Simulation summary

crystal	system	theory	remark	result
In in place of one Al atom 5.3 Å below the Al-terminated Al3Ta(110) surface	-	rev-vdW-DF2	-	In z-coordinate relative to the top atoms of the clean slab (positive towards vacuum) -5.31 Å; off-site displacement of In 0.03 Å; distance from the indium atom to its nearest aluminum neighbor 2.76 Å; distance from the indium atom to its nearest tantalum neighbor 2.92 Å; q_Bader(In) -0.77 e; maximum host-atom displacement Δr_max 0.09 Å
polar orthorhombic (Pca21) HfO2 with Cd on 3.12% of the cation sites and compensating vacancies on 1.56% of the O sites	stress-free, one quasi-random Hf31CdO63 cell, uniform polarization reversal with the polar and spacer layers swapping roles	r2SCAN	not checked against measurements; another path to the same state is lower	energy barrier to polarisation reversal, ΔE_b 74.6 meV per formula unit
one antimony atom on an unsupported, defect-free monolayer of 1T-HfSe2	-	r²SCAN+rVV10	not checked against measurements; may not be converged	permeation barrier across the sheet, referenced to the landing site 2.77 eV
bcc Mo Σ3 (111)[1-10] symmetric tilt GB with Zn at the boundary	solute in place of Mo, solute density per area 1.45 nm⁻²	r²SCAN + Landauer transport	this method missed its lab check on pure metals' clean boundaries; may not be converged	additional specific resistance due to the solute 0.044 fΩ m²; RA 0.831 fΩ m²; R̄ 50.2 %; Landauer conductance per unit area 0.6036 ×10¹⁵ S/m²